Simulation summary

| compound | case | theory | remark | nuclear quadrupole coupling constant C_Q of ⁶⁷Zn [MHz] |
|---|---|---|---|---|
| amorphous Ga-Zn oxide (Ga:Zn = 1:5) | Zn atom (bonded to 4 O; 2.43 Å from the defect) at interstitial H (charge -1; as a hydroxyl; nearest metals Zn at 2.2 Å, Zn at 2.4 Å, Zn at 2.4 Å, Zn at 2.4 Å and Zn at 2.8 Å) | HSE06 on r²SCAN geometries | such values missed their lab check; a learned potential made the glass; it may ionize in a larger cell; metals trap two of the electrons, and in HSE06 such forms are almost never as stable as charge +1; includes a lasting rearrangement of the glass | -18.2 |
| amorphous indium-zinc oxide (1:2 In:Zn) | Zn atom (bonded to 4 O; to 5 O without the defect; 2.42 Å from the defect) at an O vacancy (charge 0; the missing O was bonded to 3 In and 2 Zn; nearest metals Zn at 1.6 Å, In at 1.9 Å, In at 2.4 Å, Zn at 2.4 Å and In at 2.7 Å) | LAK on r²SCAN geometries | such values missed their lab check; a learned potential made the glass; includes a lasting rearrangement of the glass | 18.1 |